Within DFT-HSE06, Sr3MgHf2Zr2Sb8 (C2/m) (remark: doubtful: it includes the strain energy of another functional's geometry) is found to have an E_mix (ref. Mg2HfZrSb4 and Sr2HfZrSb4, both P2/m) of 22.20 meV atom⁻¹.
Within r2SCAN+D3(BJ)-ATM, a Ti dopant on a Nb site (Ti_Nb) (site 1 of 3) in Ga6Nb10C (P-31m, #162) (sublattice concentration 1/30) is found to have an average DOS within approximately ±0.4 eV of the Fermi level of 0.535 states/eV per atom.
Within vdW-DF-cx, InZnPt2Mg2 (P-4m2, #115) is found to have a calculated bandgap energy of 0.0 eV.
An As dopant on a S site (As_S) in GaSF (Pnnm, #58) (sublattice concentration 1/8) was studied in DFT (LDA), where its cell spin magnetic moment equals 1 Bohr magnetons and its largest atomic spin magnetic moment equals 0.307 Bohr magnetons.
PdRh2Mg6 (P-3m1, #164) was studied in DFT-PBEsol, where its bulk elastic modulus equals 82 GPa.
Within DFT-r2SCAN, a (100)-oriented Pt2La2Ca surface (P4/mbm, #127) (t_film = 4.0 Å) is found to have an electron work function of 2.1 eV.
Within r2SCAN+rVV10, the (110) surface of CrZn4 (I4/m) (12.6 Å film) is found to have a net spin moment of 0.7 μB/atom.
The (11-20) surface of YScAsTe (R3m) (6.0 Å film) was studied in DFT-r2SCAN, where its average DOS within approximately ±0.2 eV of the Fermi level equals 0.588 states/eV per atom.
A neutral S-on-Se antisite (site 1 of 3) in Ge2SSe (P3m1) (48-atom cell) was studied in DFT-PBEsol, where its mean radial shift ⟨Δr⟩ of the defect's first neighbours (negative if inward) equals -0.048 Å and its maximum displacement of a host atom from its unrelaxed position equals 0.075 Å.
Within DFT-PBEsol, Se substituting for As in InB2P2As (P3m1) (1 in 4) is found to have a ΔE_sub of 1.1 eV.
Within DFT-HSE06, Ta2O5 (C2/m) (remark: doubtful: two programs disagree under PBEsol) is found to have a unit-cell parameter c of 5.886 Å.
A Bi dopant on a Si site (Bi_Si) in orthorhombic Ba2SiO4 (sublattice concentration 1/4) was studied in r2SCAN+rVV10, where its ΔE_sub equals 8.7 eV.
Within DFT-PBEsol, a Hf dopant on a Ta site (Hf_Ta) (14-fold site) in VTa8 (I4/mmm, #139) (sublattice concentration 1/24) is found to have a ΔE_sub of 0.3 eV.
Within rVV10, a 2D sheet of MnMg2I6 (P-31m, #162) (2 layers thick) is found to have a conduction band minimum below the vacuum level of 4.2 eV.
The neutral O interstitial (O_i) in TaZrHfS6 (P312, #149) (27-site supercell) was studied in HISS, where its average DOS within approximately ±0.4 eV of the Fermi level equals 0.252 states/eV per atom.
a (101)-oriented AuLaO surface (P4/nmm, #129) (t_film = 7.0 Å) was studied in r2SCAN+D3(BJ)-ATM, where its specific surface energy equals 0.8 J/m2.